Calculated properties

DFT (r2SCAN) predicts that ordered Cd0.5Zn0.5O in Pna2_1, no. 33 (at 300 K) has a κ_L,a of 7.7 W/mK, a lattice thermal conductivity along [010] of 8.2 W/mK and a c-axis lattice thermal conductivity of 10 W/mK.
r2SCAN+rVV10 and r2SCAN gives CuC6N2H4SCl in Ima2, no. 46 a wavenumber ν̃ of the most intense IR line of 1349 1/cm, an intensity of the strongest IR band of 167 km/mol, a sum of infrared (IR) band intensities of 1040 km/mol and a wavenumber of the highest-lying longitudinal polar phonon of 3203 1/cm.
HSE06 + spin-orbit coupling predicts that holes in Ru2Si3 (ruthenium sesquisilicide) in Pbcn, no. 60 has a thermopower at 600 K for a doping level of 1e+18 cm⁻³ of 432 uV/K, a thermopower at 600 K for a doping level of 1e+19 cm⁻³ of 239 uV/K and a thermopower at 600 K for a doping level of 1e+20 cm⁻³ of 86 uV/K.
r2SCAN+U predicts that FeCdTlF6 in P-31c, no. 163 has an average volume per atom of 17.7 Å³/atom.